Crystal	Space group	Case	Method	Result
PtFe<sub>2</sub>	C2/m, monoclinic	under an applied pressure of 3 GPa	PBEsol	distance from iron to the furthest atom in its first coordination sphere 3.036 angstrom; ΔV/V<sub>0</sub> -1.330 %
Ni8In	I4/mmm	spins alternating (001) planes	MS-B86bl	net magnetic moment μ 0.0 μ_B/atom
CuAuO<sub>2</sub>	R-3m, rhombohedral	lattice parameters set to YCuO<sub>2</sub> values	PBEsol	density of states N(E) averaged over approximately E<sub>F</sub> ± 0.2 eV 0.557 states/eV per atom; mean carrier speed at the Fermi energy 2.908 10⁵ m/s; elastic modulus C<sub>11</sub> 23.49 GPa; elastic modulus C<sub>12</sub> 160.0 GPa; elastic modulus C<sub>13</sub> 70.94 GPa; elastic modulus C<sub>33</sub> 184.4 GPa
SnTa<sub>2</sub>TiC<sub>4</sub>	R3m, rhombohedral	-	PBEsol	formation enthalpy -0.2 eV atom⁻¹
Ag<sub>3</sub>Pt	I4/mmm, tetragonal	-	SOGGA	formation enthalpy 0.0 eV atom⁻¹
Mg<sub>3</sub>Be<sub>2</sub>Se<sub>2</sub>Te<sub>3</sub>	R3m, rhombohedral	(0001)-plane biaxial strain: +2%, cell clamped out of plane	r2SCAN+rVV10	CBM effective mass 0.25 m_0
Co<sub>5</sub>Ti<sub>4</sub>Mg	P4/mmm, tetragonal	-	PBEsol+DMFT	max. long-lived d moment (PM state) 0.414 μ_B; largest instantaneous d-electron local moment 1.624 μ_B; quasi-particle mass in units of the bare band mass 1.532
Ge<sub>3</sub>SeTe<sub>2</sub>	Pmmn, orthorhombic	-	r2SCAN	atomic volume 26 Å³/atom